{"compound": "cerium manganese silicide (CeMn2Si2)", "space_group": "I4/mmm", "method": "r²SCAN", "volume [Å³/atom]": 17.8}
{"compound": "Ca3SiBr2", "space_group": "Immm", "method": "AFQMC on cohesion (with the RPA's size correction)", "cohesive energy by AFQMC [eV per atom]": 3.56, "share of the cohesive energy that comes from correlation [%]": 32}
{"compound": "Ca5P3H", "space_group": "P63/mcm", "method": "diffusion Monte Carlo on cohesion (with LDA's fixed nodes, against r²SCAN+rVV10)", "correction by diffusion Monte Carlo to the cohesive energy [eV per atom]": -0.39}
{"compound": "manganese cobalt germanide (Mn2CoGe)", "space_group": "Imm2", "method": "r²SCAN+DMFT at 600 K with a fixed double counting, paramagnetic", "paramagnet's gap by DMFT [eV]": 0.0, "largest instantaneous local moment along one axis by DMFT [μB]": 3.21, "lasting local moment by DMFT [μB]": 2.87}